Relaxed structures from a DFT study of interstitial H in amorphous In-Hf oxide (In:Hf = 5:1)

They can include metastable forms and reference structures, such as a clean host or a free molecule. Learned potentials proposed many of the starting structures, and made any amorphous part.

A periodic cell (HHf10In50O95, charge +1), relaxed in r2SCAN:
156
Lattice="12.5342 0 0 0 12.5342 0 0 0 12.5342" pbc="T T T"
In 2.291 11.32 0.089
O 11.762 4.969 0.235
In 8.055 7.762 0.194
O 9.125 0.233 0.329
O 10.352 7.399 0.328
In 11.429 9.257 0.287
O 12.265 11.193 0.261
O 3.415 9.311 0.359
Hf 5.263 9.933 0.382
In 1.597 5.024 0.581
In 5.412 0.654 0.791
O 0.706 8.343 0.786
O 8.196 5.805 1.018
In 8.104 11.192 1.042
O 1.345 0.474 1.093
O 4.083 11.646 1.177
O 4.178 2.268 1.34
O 5.915 8.15 1.374
O 10.34 3.086 1.504
O 8.601 9.295 1.604
In 4.208 6.939 1.826
In 8.786 1.696 1.886
O 7.048 0.309 2.034
O 1.014 3.303 1.977
O 3.292 4.979 1.989
In 11.142 5.935 1.963
In 5.225 3.895 2.114
O 10.894 0.454 2.317
O 0.796 6.155 2.326
Hf 12.467 11.796 2.265
In 2.421 1.68 2.505
O 11.575 9.931 2.456
O 7.383 3.38 2.6
O 1.631 10.493 2.601
In 11.866 2.267 2.654
Hf 0.886 8.509 2.75
O 5.7 10.455 2.748
Hf 8.027 5.343 2.928
O 5.779 5.808 2.888
O 2.92 8.079 3.011
O 11.407 7.57 3.223
In 3.616 10.971 3.194
O 9.963 4.949 3.409
In 6.661 8.678 3.351
In 9.847 9.066 3.393
O 0.749 0.621 3.627
In 1.827 4.801 3.561
O 8.252 7.346 3.739
O 3.596 0.457 3.826
O 8.466 1.096 3.953
In 6.882 11.997 3.995
O 8.205 10.271 4.092
O 2.471 2.97 4.309
O 5.125 3.436 4.359
O 11.529 2.262 4.751
In 7.196 2.783 4.847
O 5.385 7.841 4.899
O 0.941 8.427 4.889
O 5.977 1.044 5.039
O 7.327 5.021 4.95
In 5.184 5.515 5.026
O 3.031 5.89 5.11
In 3.068 8.108 5.149
O 0.263 5.029 5.207
In 11.879 7.049 5.212
O 3.715 10.216 5.171
O 11.153 11.799 5.153
Hf 3.99 1.895 5.266
In 10.731 4.087 5.419
O 10.307 8.979 5.426
In 9.822 0.929 5.466
Hf 0.163 0.525 5.573
O 9.036 2.914 5.928
O 10.165 6.054 5.901
In 8.168 6.653 5.912
O 6.55 11.012 5.956
O 1.998 1.087 6.25
In 8.64 10.21 6.257
O 0.915 11.262 6.301
In 1.939 4.568 6.51
In 11.875 9.924 6.464
In 5.595 9.254 6.563
In 2.958 11.569 6.553
O 3.605 3.276 6.873
O 7.57 8.376 6.891
O 8.562 12.436 6.87
O 4.318 0.599 6.985
In 6.421 0.342 7.128
O 5.362 5.517 7.13
O 11.404 0.997 7.237
O 6.718 2.565 7.17
O 11.922 7.63 7.192
O 3.704 8.426 7.203
O 10.674 4.028 7.689
O 10.157 10.392 7.767
O 8.34 5.775 7.937
In 8.542 3.483 8.017
In 10.526 6.11 8.042
In 2.486 1.816 8.148
O 1.091 3.425 8.107
O 2.049 5.95 8.098
In 5.322 3.677 8.283
In 4.027 6.593 8.309
O 5.723 10.162 8.485
In 9.884 12.441 8.532
O 0.024 9.689 8.552
In 11.74 2.5 8.705
In 0.826 7.728 8.677
O 2.926 11.416 8.668
In 7.615 7.46 9.108
O 6.363 0.131 9.265
O 9.544 1.902 9.258
In 3.867 9.576 9.321
O 0.92 1.002 9.442
O 4.07 2.212 9.436
O 12.181 6.049 9.352
O 8.304 9.444 9.414
O 5.437 7.61 9.487
In 0.888 11.377 9.472
O 9.9 7.439 9.606
Hf 10.461 9.425 9.618
O 7.148 3.509 9.726
O 2.642 7.95 9.717
In 1.322 4.742 9.843
O 4.322 4.907 9.833
O 11.303 11.605 9.931
In 4.41 0.182 10.068
Hf 6.873 10.661 10.159
O 8.566 11.96 10.289
In 7.689 1.471 10.547
O 12.237 3.453 10.521
O 11.868 8.462 10.835
O 4.756 10.682 10.877
O 9.869 4.96 10.978
O 1.749 10.227 10.973
O 7.329 6.539 11.062
H 9.189 10.841 11.149
In 5.199 6.334 11.19
Hf 11.312 6.428 11.189
O 2.895 0.5 11.44
In 4.352 3.212 11.37
O 1.003 6.207 11.443
O 5.714 1.576 11.503
In 1.187 1.707 11.53
O 2.26 3.583 11.575
In 7.77 4.566 11.622
O 9.782 10.108 11.561
In 2.052 8.151 11.745
O 6.805 9.173 11.689
In 10.81 12.322 11.828
Hf 10.689 3.354 12.022
O 11.726 1.585 12.086
O 8.651 2.709 12.06
O 6.525 11.556 12.297
O 5.683 4.5 12.433
O 3.555 6.658 12.376

A periodic cell (HHf10In50O95, charge +1), relaxed in HSE06:
156
Lattice="12.5342 0 0 0 12.5342 0 0 0 12.5342" pbc="T T T"
In 2.329 11.343 0.062
O 11.754 4.962 0.249
In 8.025 7.765 0.219
O 9.151 0.236 0.331
In 11.439 9.246 0.307
O 12.251 11.175 0.279
O 10.359 7.394 0.354
O 3.391 9.363 0.367
Hf 5.256 9.939 0.395
In 1.546 4.98 0.595
In 5.445 0.656 0.792
O 0.714 8.322 0.794
O 8.163 5.819 1.021
In 8.132 11.189 1.007
O 1.376 0.413 1.122
O 4.108 11.663 1.178
O 4.21 2.244 1.376
O 5.909 8.177 1.417
O 10.336 3.045 1.503
O 8.617 9.307 1.596
In 4.217 6.925 1.816
In 8.81 1.66 1.914
O 3.276 4.977 1.945
O 7.077 0.285 2.025
O 1.01 3.266 1.969
In 11.148 5.954 1.974
In 5.22 3.888 2.111
O 10.914 0.436 2.317
O 0.78 6.109 2.342
Hf 12.491 11.776 2.269
In 2.427 1.66 2.495
O 11.579 9.916 2.465
O 7.383 3.38 2.609
In 11.87 2.244 2.657
O 1.631 10.471 2.665
Hf 0.903 8.502 2.762
O 5.685 10.471 2.791
Hf 8.017 5.343 2.927
O 5.756 5.788 2.883
O 2.931 8.041 3.001
In 3.614 10.982 3.203
O 11.417 7.57 3.251
O 9.959 4.959 3.386
In 6.656 8.698 3.375
In 9.851 9.065 3.404
O 0.733 0.618 3.639
In 1.853 4.789 3.56
O 8.246 7.357 3.735
O 3.584 0.448 3.83
O 8.465 1.094 3.963
In 6.885 11.99 3.993
O 8.198 10.263 4.094
O 2.496 2.956 4.264
O 5.137 3.436 4.368
O 11.507 2.273 4.745
In 7.189 2.783 4.837
O 7.327 5.047 4.949
O 5.39 7.848 4.905
O 0.986 8.374 4.88
O 5.982 1.038 5.027
In 5.189 5.508 5.026
O 3.042 5.875 5.105
In 3.099 8.104 5.134
O 0.285 5.013 5.221
In 11.93 7.028 5.215
O 3.689 10.22 5.176
O 11.117 11.825 5.189
Hf 3.988 1.888 5.254
In 10.724 4.096 5.407
O 10.302 9.014 5.437
In 9.803 0.948 5.487
Hf 0.139 0.525 5.578
O 9.023 2.936 5.917
O 10.191 6.066 5.89
In 8.199 6.669 5.896
O 6.554 11.006 5.967
O 1.982 1.077 6.251
In 8.636 10.222 6.254
O 0.878 11.259 6.319
In 1.947 4.595 6.53
In 11.839 9.937 6.502
In 2.928 11.569 6.543
In 5.609 9.248 6.577
O 3.58 3.267 6.859
O 7.582 8.379 6.875
O 8.553 12.446 6.876
O 4.308 0.583 6.957
In 6.407 0.342 7.116
O 5.329 5.49 7.12
O 11.391 1.023 7.244
O 6.71 2.564 7.163
O 11.953 7.625 7.181
O 3.726 8.41 7.192
O 10.662 4.048 7.677
O 10.127 10.403 7.79
O 8.355 5.791 7.918
In 8.53 3.496 7.999
In 10.542 6.124 8.032
In 2.472 1.825 8.128
O 1.092 3.442 8.119
O 2.062 5.957 8.125
In 5.31 3.667 8.262
In 4.038 6.596 8.301
O 5.72 10.137 8.501
In 9.869 12.453 8.54
O 12.525 9.681 8.578
In 11.726 2.527 8.681
In 0.826 7.736 8.686
O 2.906 11.396 8.65
In 7.629 7.45 9.107
O 6.338 0.125 9.248
O 9.523 1.913 9.222
In 3.862 9.591 9.312
O 0.927 0.992 9.412
O 4.058 2.206 9.414
O 12.185 6.069 9.365
O 8.293 9.426 9.449
O 5.464 7.571 9.461
In 0.875 11.371 9.471
O 9.912 7.442 9.585
Hf 10.442 9.436 9.642
O 7.148 3.514 9.706
O 2.632 7.986 9.72
O 4.346 4.893 9.822
In 1.305 4.752 9.851
O 11.293 11.633 9.938
In 4.407 0.192 10.067
Hf 6.861 10.658 10.169
O 8.536 11.975 10.273
In 7.677 1.487 10.512
O 12.224 3.445 10.503
O 11.833 8.467 10.866
O 4.744 10.695 10.874
O 9.877 4.97 11.005
O 1.725 10.247 10.982
O 7.344 6.538 11.066
H 9.194 10.877 11.145
In 5.225 6.319 11.162
Hf 11.309 6.435 11.206
In 4.359 3.218 11.336
O 2.881 0.52 11.42
O 5.704 1.568 11.493
In 1.187 1.726 11.459
O 1.02 6.196 11.464
O 2.263 3.581 11.557
In 7.775 4.567 11.613
O 9.774 10.153 11.571
O 6.775 9.159 11.701
In 2.072 8.159 11.762
In 10.843 12.329 11.852
O 8.658 2.714 12.013
Hf 10.685 3.344 12.029
O 11.764 1.589 12.086
O 6.532 11.539 12.301
O 5.685 4.482 12.41
O 3.634 6.738 12.354

A periodic cell (HHf10In50O95, charge -1), relaxed in r2SCAN:
156
Lattice="12.5342 0 0 0 12.5342 0 0 0 12.5342" pbc="T T T"
In 2.376 11.318 0.016
O 10.284 7.454 0.171
In 8.102 7.695 0.208
In 11.448 9.229 0.207
O 12.219 11.181 0.234
O 9.091 0.188 0.272
O 11.66 4.966 0.313
O 3.422 9.315 0.374
Hf 5.263 9.968 0.44
In 1.659 4.954 0.555
In 8.219 10.931 0.582
In 5.522 0.668 0.8
O 0.706 8.368 0.77
O 8.183 5.739 1.034
O 1.38 0.274 1.099
O 1.068 2.916 1.247
O 4.121 11.673 1.187
O 4.233 2.226 1.337
O 5.85 8.116 1.339
O 10.28 2.995 1.521
O 8.484 9.198 1.701
In 4.181 6.918 1.876
O 7.114 0.172 2.009
In 8.894 1.45 1.957
O 3.284 4.922 2.038
In 5.208 3.868 2.147
In 11.318 5.578 2.246
Hf 12.457 11.735 2.213
O 10.897 0.441 2.334
O 0.926 6.171 2.297
In 2.442 1.611 2.377
O 11.57 9.846 2.448
In 11.933 2.303 2.641
O 7.312 3.347 2.653
O 1.583 10.442 2.683
Hf 0.847 8.453 2.759
O 5.634 10.39 2.754
Hf 7.981 5.29 2.942
O 5.755 5.803 2.909
O 2.919 8.091 3.04
H 12.325 4.085 3.124
O 11.405 7.428 3.236
In 3.571 10.934 3.212
In 6.683 8.65 3.313
In 9.842 8.976 3.372
O 0.687 0.682 3.538
O 9.841 4.853 3.545
In 1.841 4.873 3.658
O 3.507 0.424 3.824
O 8.24 7.29 3.772
O 8.443 1.045 4.013
In 6.896 11.936 3.953
O 2.378 2.928 4.109
O 8.205 10.184 4.149
O 5.048 3.451 4.384
O 11.467 2.231 4.793
In 7.157 2.755 4.843
O 5.391 7.834 4.905
O 0.941 8.364 4.893
O 5.919 1.028 4.961
O 7.27 4.997 4.991
In 5.166 5.531 5.054
Hf 3.911 1.897 5.214
O 3.023 5.912 5.158
In 3.059 8.137 5.185
O 3.749 10.212 5.212
O 0.258 5.116 5.345
In 11.822 7.142 5.337
O 11.081 11.806 5.267
O 10.407 8.995 5.393
Hf 0.141 0.557 5.498
In 9.796 0.951 5.534
In 10.74 4.085 5.471
In 8.14 6.631 5.918
O 6.551 11.019 5.945
O 0.98 11.264 5.859
O 9.004 2.924 5.955
O 10.148 6.066 5.964
O 1.908 1.157 6.276
In 8.687 10.194 6.253
In 11.941 10.001 6.486
In 1.896 4.654 6.622
In 5.596 9.268 6.56
In 2.892 11.574 6.553
O 3.528 3.3 6.825
O 4.263 0.614 6.887
O 7.579 8.374 6.902
O 8.544 12.399 6.893
In 6.363 0.33 7.077
O 6.678 2.542 7.139
O 5.314 5.552 7.159
O 3.721 8.43 7.231
O 11.445 0.976 7.294
O 11.815 7.749 7.338
O 10.666 4.038 7.727
O 10.168 10.304 7.839
O 8.291 5.744 7.94
In 8.53 3.475 8.016
In 10.478 6.137 8.108
In 2.429 1.836 8.173
O 1.056 3.456 8.162
In 5.299 3.688 8.238
O 2.006 6.018 8.183
O 0.694 9.87 8.178
In 3.996 6.634 8.379
O 5.644 10.182 8.486
In 9.912 12.428 8.506
O 2.96 11.586 8.689
In 11.727 2.501 8.783
In 0.706 7.868 8.845
In 7.545 7.392 9.12
O 6.295 0.141 9.224
O 9.55 1.904 9.226
In 3.748 9.65 9.306
O 4.078 2.231 9.371
O 12.119 6.054 9.395
O 0.883 1.058 9.518
O 8.146 9.402 9.45
In 0.894 11.455 9.507
O 5.429 7.628 9.564
O 7.126 3.499 9.697
O 9.749 7.427 9.672
O 4.387 4.929 9.825
O 2.647 7.948 9.772
Hf 10.165 9.463 9.777
In 1.269 4.787 9.868
O 11.313 11.455 9.859
In 4.381 0.224 10.09
Hf 6.81 10.727 10.142
O 8.54 11.99 10.162
In 7.689 1.458 10.5
O 12.223 3.494 10.609
O 11.866 8.485 10.619
O 1.78 10.221 10.93
O 4.715 10.663 10.892
O 9.839 4.913 10.982
O 7.294 6.522 11.106
In 5.18 6.325 11.246
In 4.375 3.221 11.31
Hf 11.245 6.368 11.256
O 2.327 3.656 11.438
O 2.865 0.58 11.454
O 5.712 1.595 11.476
O 0.946 6.21 11.51
In 7.746 4.535 11.634
In 1.14 1.814 11.735
O 9.786 10.098 11.723
In 10.713 12.199 11.716
In 2.078 8.115 11.786
O 6.96 9.31 11.845
O 11.602 1.488 11.946
O 8.628 2.683 12.001
Hf 10.643 3.291 12.06
O 6.48 11.628 12.201
O 5.667 4.49 12.449
O 3.517 6.604 12.429

A periodic cell (HHf10In50O95, charge -1), relaxed in HSE06:
156
Lattice="12.5342 0 0 0 12.5342 0 0 0 12.5342" pbc="T T T"
O 10.287 7.46 0.159
In 8.11 7.677 0.219
In 11.473 9.216 0.2
O 12.219 11.165 0.248
O 9.141 0.107 0.327
O 11.645 4.952 0.336
O 3.423 9.348 0.365
Hf 5.271 9.979 0.459
In 8.25 10.861 0.512
In 1.629 4.915 0.569
In 5.538 0.679 0.789
O 0.723 8.351 0.767
O 8.162 5.739 1.041
O 1.413 0.236 1.118
O 1.06 2.884 1.228
O 4.14 11.685 1.184
O 4.247 2.222 1.353
O 5.848 8.152 1.387
O 10.267 2.935 1.522
O 8.508 9.185 1.696
In 4.194 6.916 1.862
O 7.095 0.254 2.031
In 8.944 1.361 1.987
O 3.278 4.928 2.004
In 5.197 3.868 2.161
Hf 12.491 11.715 2.218
In 11.328 5.569 2.269
O 0.914 6.13 2.307
O 10.934 0.423 2.359
In 2.448 1.61 2.365
O 11.586 9.829 2.449
In 11.935 2.288 2.65
O 7.277 3.39 2.694
O 1.598 10.423 2.719
Hf 0.857 8.442 2.763
O 5.637 10.421 2.78
O 5.729 5.803 2.912
Hf 7.965 5.308 2.955
O 2.916 8.043 3.031
H 12.314 4.053 3.133
O 11.409 7.422 3.244
In 3.576 10.965 3.215
In 6.684 8.679 3.333
In 9.853 8.982 3.374
O 9.835 4.858 3.534
O 0.691 0.678 3.551
In 1.878 4.887 3.666
O 3.505 0.438 3.821
O 8.233 7.311 3.779
In 6.899 11.955 3.943
O 8.457 1.034 4.031
O 2.391 2.936 4.073
O 8.211 10.196 4.145
O 5.042 3.468 4.403
O 11.453 2.235 4.808
In 7.15 2.768 4.831
O 5.391 7.857 4.908
O 0.965 8.334 4.882
O 5.927 1.043 4.958
O 7.265 5.033 5.003
In 5.169 5.545 5.059
Hf 3.904 1.91 5.21
O 3.029 5.915 5.165
In 3.075 8.146 5.169
O 3.722 10.224 5.203
O 0.269 5.116 5.342
In 11.838 7.148 5.34
O 11.068 11.826 5.297
O 10.421 9.011 5.391
Hf 0.127 0.565 5.505
In 10.729 4.093 5.459
In 9.786 0.967 5.565
O 8.986 2.942 5.945
In 8.163 6.651 5.917
O 6.545 11.023 5.942
O 0.959 11.277 5.911
O 10.161 6.073 5.956
In 8.677 10.208 6.242
O 1.901 1.165 6.274
In 11.91 10.03 6.504
In 2.886 11.59 6.537
In 1.885 4.681 6.638
In 5.604 9.271 6.569
O 3.493 3.306 6.819
O 4.259 0.612 6.863
O 7.588 8.39 6.882
O 8.534 12.404 6.901
In 6.355 0.342 7.057
O 6.665 2.552 7.138
O 5.279 5.537 7.154
O 3.731 8.426 7.217
O 11.426 0.99 7.307
O 11.83 7.72 7.339
O 10.649 4.047 7.716
O 10.14 10.314 7.836
O 8.3 5.764 7.932
In 8.513 3.492 7.999
In 10.492 6.136 8.101
In 2.401 1.858 8.161
O 1.038 3.473 8.168
In 5.277 3.685 8.219
O 2.016 6.015 8.213
O 0.609 9.865 8.213
In 3.998 6.643 8.371
O 5.643 10.15 8.499
In 9.888 12.433 8.519
O 2.954 11.563 8.667
In 11.705 2.517 8.77
In 0.697 7.868 8.861
In 7.564 7.392 9.132
O 6.27 0.131 9.196
O 9.523 1.912 9.188
O 4.058 2.225 9.348
In 3.748 9.663 9.309
O 12.119 6.05 9.41
O 0.887 1.051 9.498
O 5.453 7.583 9.545
O 8.151 9.403 9.471
In 0.886 11.458 9.499
O 7.125 3.506 9.682
O 9.759 7.422 9.653
O 4.391 4.911 9.813
O 2.64 7.978 9.771
Hf 10.179 9.45 9.764
In 1.256 4.783 9.879
O 11.295 11.471 9.857
In 4.365 0.229 10.066
Hf 6.803 10.734 10.141
O 8.507 12.02 10.174
In 7.662 1.481 10.453
O 12.206 3.482 10.602
O 11.871 8.467 10.623
O 1.773 10.247 10.927
O 4.721 10.682 10.887
O 9.838 4.909 11.014
O 7.307 6.513 11.113
In 5.202 6.293 11.217
In 4.373 3.218 11.285
Hf 11.249 6.354 11.271
O 2.854 0.591 11.434
O 2.326 3.648 11.431
O 5.691 1.579 11.451
O 0.965 6.186 11.531
In 7.75 4.523 11.638
In 1.138 1.816 11.707
O 9.816 10.082 11.7
In 10.741 12.189 11.728
In 2.106 8.113 11.795
O 11.616 1.478 11.935
O 6.968 9.301 11.861
O 8.632 2.662 11.959
Hf 10.633 3.271 12.072
O 6.494 11.613 12.228
O 5.673 4.467 12.42
O 3.582 6.653 12.408
In 2.414 11.333 12.525

A periodic cell (HHf10In50O95, charge -1), relaxed in r2SCAN:
156
Lattice="12.5342 0 0 0 12.5342 0 0 0 12.5342" pbc="T T T"
In 2.253 11.283 0.096
O 3.427 9.298 0.235
In 11.597 9.252 0.152
O 12.323 11.25 0.206
O 11.721 4.854 0.275
O 9.12 0.024 0.422
Hf 5.255 9.938 0.352
O 10.618 7.338 0.484
In 8.26 10.746 0.498
In 1.642 5.01 0.589
In 5.411 0.637 0.777
O 0.82 8.388 0.772
O 1.327 0.563 1.03
O 8.295 5.789 0.967
O 4.074 11.611 1.157
O 4.155 2.28 1.293
O 5.766 8.169 1.324
O 10.267 2.992 1.493
O 8.509 9.037 1.648
In 8.793 1.506 1.878
In 4.176 6.937 1.879
O 0.99 3.352 1.998
In 11.245 5.914 2.034
O 6.927 0.515 2.085
In 5.248 3.876 2.136
O 3.322 4.962 2.053
Hf 12.455 11.826 2.19
O 10.896 0.467 2.343
O 0.864 6.186 2.301
O 11.622 9.93 2.425
In 2.422 1.712 2.469
O 1.66 10.558 2.52
O 7.393 3.426 2.637
In 11.835 2.306 2.656
Hf 0.885 8.545 2.752
O 5.731 10.457 2.758
Hf 8.051 5.359 2.889
O 5.833 5.821 2.865
O 2.932 8.151 3.019
In 6.749 8.645 3.2
In 3.645 10.965 3.202
O 11.489 7.549 3.32
O 9.996 4.945 3.436
In 9.905 9.021 3.36
O 0.733 0.711 3.536
In 1.827 4.816 3.594
O 3.567 0.462 3.818
O 8.316 7.32 3.781
In 6.938 11.984 3.898
O 8.496 1.062 3.971
O 8.305 10.23 4.102
O 2.486 2.963 4.277
O 5.128 3.476 4.375
O 11.523 2.334 4.749
In 7.204 2.783 4.787
O 5.414 7.838 4.818
O 0.993 8.512 4.856
O 5.979 1.052 4.993
O 7.36 5.051 4.972
In 5.228 5.563 5.046
O 3.046 5.904 5.134
O 11.155 11.892 5.132
O 0.276 5.038 5.198
In 3.072 8.118 5.162
O 3.782 10.214 5.19
Hf 3.996 1.91 5.25
In 10.742 4.168 5.429
In 11.922 7.211 5.391
O 10.498 8.977 5.428
Hf 0.207 0.649 5.481
In 9.827 0.981 5.505
O 9.028 2.966 5.897
In 8.228 6.68 5.914
O 6.6 11.028 5.895
O 1.012 11.352 5.88
O 10.253 6.129 6.05
In 8.649 10.204 6.238
O 1.987 1.162 6.259
In 11.87 10.223 6.389
In 1.913 4.601 6.55
In 5.612 9.27 6.463
In 2.944 11.577 6.53
O 7.568 8.388 6.847
O 4.31 0.597 6.934
O 3.584 3.288 6.874
H 0.407 7.142 6.937
O 8.532 12.53 6.878
In 6.408 0.344 7.059
O 6.682 2.578 7.149
O 11.428 0.997 7.217
O 5.345 5.543 7.18
O 3.781 8.383 7.186
O 10.601 4.005 7.718
O 10.125 10.507 7.715
In 8.505 3.402 7.998
O 8.263 5.823 8.022
O 1.019 3.395 8.093
O 0.492 9.789 8.096
In 2.444 1.831 8.159
O 2.06 5.827 8.226
In 10.347 6.03 8.244
O 10.837 8.043 8.175
In 5.287 3.675 8.29
In 3.97 6.586 8.366
O 5.739 10.128 8.428
In 9.874 12.441 8.523
O 2.966 11.439 8.646
In 11.707 2.477 8.718
In 0.564 7.791 8.716
O 6.324 0.109 9.212
O 9.56 1.892 9.246
In 7.453 7.438 9.177
O 8.24 9.399 9.329
In 3.852 9.539 9.252
O 0.877 0.952 9.427
O 4.037 2.191 9.424
O 12.078 5.979 9.38
In 0.895 11.334 9.447
O 5.322 7.639 9.612
O 2.538 7.955 9.634
Hf 10.296 9.313 9.6
O 7.14 3.458 9.714
O 11.299 11.366 9.84
In 1.274 4.707 9.872
O 4.341 4.863 9.89
In 4.374 0.144 10.039
Hf 6.875 10.692 10.094
O 8.561 12.007 10.25
In 7.637 1.435 10.519
O 9.561 7.452 10.481
O 12.249 3.38 10.557
O 11.976 8.39 10.679
O 4.804 10.614 10.812
O 1.728 10.21 10.947
O 9.857 4.831 10.955
O 7.179 6.425 11.076
In 5.123 6.264 11.294
Hf 11.273 6.337 11.278
O 2.853 0.442 11.403
In 4.302 3.147 11.404
O 5.662 1.533 11.458
In 1.101 1.632 11.536
O 0.964 6.159 11.469
O 2.225 3.523 11.597
In 7.737 4.489 11.645
In 2.053 8.107 11.67
O 7.032 9.259 11.749
In 10.653 12.119 11.687
O 9.874 9.991 11.761
O 11.564 1.421 11.915
Hf 10.647 3.239 12.028
O 8.599 2.608 12.055
O 6.499 11.582 12.27
O 3.453 6.576 12.434
In 8.426 7.669 12.425
O 5.665 4.418 12.481

A periodic cell (HHf10In50O95, charge -1), relaxed in HSE06:
156
Lattice="12.5342 0 0 0 12.5342 0 0 0 12.5342" pbc="T T T"
In 2.291 11.29 0.076
In 11.612 9.241 0.158
O 3.418 9.328 0.221
O 12.335 11.23 0.223
O 11.707 4.85 0.287
Hf 5.256 9.94 0.335
O 9.147 0.007 0.391
In 8.279 10.738 0.45
O 10.624 7.339 0.503
In 1.611 4.979 0.598
In 5.443 0.636 0.78
O 0.828 8.368 0.774
O 1.367 0.523 1.039
O 8.276 5.796 0.973
O 4.105 11.609 1.16
O 4.182 2.256 1.327
O 5.752 8.214 1.369
O 10.264 2.949 1.496
O 8.525 9.062 1.638
In 8.852 1.431 1.891
In 4.185 6.93 1.866
O 0.987 3.318 1.986
O 3.305 4.96 2.022
In 11.245 5.924 2.044
O 6.969 0.499 2.07
In 5.237 3.877 2.135
Hf 12.493 11.805 2.194
O 10.921 0.441 2.332
O 0.848 6.145 2.308
O 11.64 9.921 2.434
In 2.431 1.701 2.467
O 1.678 10.539 2.56
In 11.843 2.284 2.652
O 7.365 3.453 2.659
Hf 0.9 8.536 2.759
O 5.736 10.488 2.829
Hf 8.033 5.373 2.895
O 5.806 5.817 2.859
O 2.935 8.108 3.01
In 6.751 8.677 3.216
In 3.66 10.982 3.215
O 11.493 7.553 3.328
O 9.988 4.957 3.422
In 9.916 9.031 3.363
O 0.73 0.707 3.543
In 1.841 4.811 3.597
O 3.561 0.461 3.826
O 8.307 7.343 3.771
In 6.95 11.998 3.903
O 8.509 1.06 3.974
O 8.327 10.242 4.108
O 2.498 2.957 4.247
O 5.129 3.489 4.388
O 11.508 2.343 4.738
In 7.2 2.796 4.768
O 5.407 7.847 4.816
O 1.028 8.46 4.849
O 5.989 1.069 4.98
O 7.355 5.089 4.978
In 5.228 5.566 5.048
O 3.05 5.893 5.133
In 3.097 8.11 5.147
Hf 3.993 1.918 5.246
O 0.286 5.034 5.211
O 3.762 10.217 5.199
O 11.137 11.92 5.167
In 10.732 4.18 5.406
In 11.933 7.226 5.392
O 10.534 8.992 5.426
Hf 0.194 0.66 5.488
In 9.814 1.003 5.524
O 9.014 2.986 5.882
In 8.241 6.705 5.909
O 6.606 11.042 5.898
O 0.987 11.364 5.915
O 10.261 6.138 6.035
In 8.642 10.219 6.231
O 1.976 1.167 6.266
In 11.839 10.257 6.423
In 5.618 9.279 6.454
In 2.93 11.587 6.522
In 1.908 4.625 6.566
O 7.576 8.421 6.784
O 8.526 0.021 6.885
O 4.308 0.587 6.903
O 3.558 3.287 6.87
In 6.401 0.355 7.045
H 0.386 7.142 6.967
O 6.676 2.58 7.15
O 11.421 1.024 7.222
O 5.318 5.519 7.172
O 3.797 8.368 7.175
O 10.571 4.015 7.708
O 10.092 10.516 7.723
In 8.496 3.392 7.989
O 8.275 5.872 8.023
O 1.004 3.409 8.099
O 0.444 9.8 8.12
In 2.421 1.852 8.152
In 10.358 6.035 8.217
O 10.814 8.042 8.206
In 5.273 3.664 8.272
O 2.073 5.818 8.251
In 3.973 6.583 8.352
O 5.733 10.104 8.42
In 9.857 12.445 8.531
O 2.965 11.416 8.632
In 11.688 2.498 8.706
In 0.541 7.813 8.744
O 6.295 0.099 9.191
O 9.552 1.891 9.226
In 7.466 7.422 9.226
In 3.857 9.528 9.228
O 8.224 9.377 9.332
O 0.895 0.946 9.426
O 4.026 2.173 9.403
O 12.064 5.99 9.39
In 0.895 11.337 9.449
O 5.33 7.6 9.599
O 2.524 7.98 9.635
Hf 10.278 9.318 9.622
O 7.147 3.452 9.699
O 11.288 11.396 9.84
In 1.245 4.712 9.877
O 4.356 4.831 9.879
In 4.362 0.135 10.015
Hf 6.861 10.688 10.078
O 8.521 12.007 10.223
In 7.626 1.436 10.502
O 12.224 3.381 10.54
O 9.546 7.47 10.533
O 11.967 8.385 10.689
O 4.803 10.603 10.794
O 9.85 4.841 10.985
O 1.7 10.226 10.958
O 7.17 6.409 11.096
In 5.122 6.225 11.269
Hf 11.259 6.341 11.292
O 2.863 0.442 11.391
In 4.304 3.131 11.377
O 5.656 1.518 11.451
In 1.121 1.626 11.522
O 0.974 6.141 11.482
O 2.225 3.507 11.589
In 7.735 4.476 11.645
In 2.067 8.109 11.677
O 7.035 9.249 11.748
In 10.712 12.123 11.708
O 9.909 10.007 11.754
O 11.608 1.429 11.934
O 8.608 2.607 12.017
Hf 10.645 3.234 12.033
O 6.503 11.566 12.269
O 3.496 6.613 12.419
O 5.658 4.39 12.463
In 8.419 7.659 12.452
